Computed values

| Compound | Space group | Case | Method | ²⁷Al quadrupolar coupling constant [MHz] | η_EFG | Site spin magnetisation (Voronoi-cell integration) [electrons] | s-orbital spin population in the atom's PAW sphere [electrons] | p-projected spin magnetization within the atom's PAW sphere [electrons] | Atomic d spin population ρ_d (PAW sphere) [electrons] |
|---|---|---|---|---|---|---|---|---|---|
| wurtzite AlN | P63mc | Li on Al's site, charge +1, spin 3/2, about C3v symmetry, nucleus: Al with 4 N at 1.87 to 1.90 Å, 1.9 Å from the atom with the most spin, mean of 6 alike | HSE | 3.92 | 0.44 | -0.003 | -0.003 | -0.005 | 0.004 |